formula	system	method	remark	result
polar orthorhombic (Pca21) HfO2 with Sr on 3.12% of the cation sites and compensating vacancies on 1.56% of the O sites	(001) film at 0% biaxial strain, one quasi-random Hf31SrO63 cell, uniform polarization reversal with the polar and spacer layers swapping roles	r2SCAN+rVV10	the band's highest image may be no saddle	volume per cation site (at the transition state) 33.40 Å³; theoretical band gap (at the transition state) 4.5 eV
erbium-doped tetragonal Hf0.5Zr0.5O2 (space group P42/nmc) with Er on 6.25% of its cation sites and compensating vacancies on 1.56% of its O sites	εxx = εyy = -2% referred to the polar phase's (001) plane, this phase's own lowest-energy orientation, one SQS realization, Hf15Zr15Er2O63	r2SCAN+rVV10	-	volume per cation site 32.72 Å³; mean in-plane stress (positive if tensile) -7.0 GPa
antipolar orthorhombic (Pbca) HfO2 with La on 18.8% of the cation sites and compensating vacancies on 4.69% of the O sites	stress-free, one quasi-random Hf26La6O61 cell	r2SCAN+rVV10	the antipolar phase is strongly distorted	volume per cation site 34.95 Å³
aluminum-doped tetragonal HfO2 (space group P42/nmc) with Al on 6.25% of its cation sites and compensating vacancies on 1.56% of its O sites	εxx = εyy = -3% referred to the polar phase's (111) plane, this phase's own lowest-energy orientation, one SQS realization, Hf30Al2O63	r2SCAN+rVV10	the tetragonal cell is distorted, and is tetragonal only on average	volume per cation site 33.02 Å³; mean in-plane stress (positive if tensile) -3.6 GPa